First-principles data

[PBEsol ΔSCF on r²SCAN+rVV10 geometries] bare a-Al₂O₃, surface Al atom (bonded to 3 O, and to Ru of the adsorbate; 0.5 Å below the adsorbate-free surface's top heavy atom) beside intact adsorbed RuCp2, areal coverage of 0.90 per square nanometer (remark: its lab check passed, but had no case like this; one small patch, and a learned potential made the glass; a bond of the surface opens): core-level Al 2p3/2 binding-energy shift (relative to the substrate's own line) = 0.23 eV